MgBa2TeO6 in Fm-3m | DFT (r2SCAN) | V/N 13.5 Å3/atom
Pd6AuBi in P4/mmm | r2SCAN+rVV10 | V/N 16.1 Å3/atom